DFT results

crystal	system	method	remark	log₁₀ of the reaction probability per gas-surface collision at 300 °C, without blocking by the layer
the reaction Ru(C6H6)(chd)* → Ru(C6H6)* + chd* on Ru(10-15) precovered with 5.9 NH per nm²	1.69 nm² cell, chd: 1,3-cyclohexadiene	harmonic transition-state theory on r²SCAN+rVV10//rev-vdW-DF2	the same calculation in rev-vdW-DF2 missed its lab check on clean surfaces' barriers; the barrier may be far too high, as the path may not begin at the reactant's lowest pose; the layer rearranges into a higher form than its reference, and a lower one may exist; the search may have missed a lower arrangement of the layer; DFT didn't follow the whole path; may be too fast, as any rise to the separated fragments isn't counted	0.0
elementary step Mo(C6H6)2* → Mo(C6H6)* + C6H6* on Mo(110) at an O precoverage of 11.4 nm⁻²	1.75 nm² cell	harmonic transition-state theory on RPBE//rev-vdW-DF2	the layer has a lower arrangement that the search missed; the path may rise further; only an estimate, as no saddle converged	-8.0